rSCAN predicts that a sheet of MnBi2Te4 [R-3m] (2 layers) has an electron affinity χ of 3.99 eV.
r²SCAN+rVV10 gives a freestanding sheet of arsenic trioxide [P2_1/c] (2 layers) an electron affinity χ of 2.44 eV.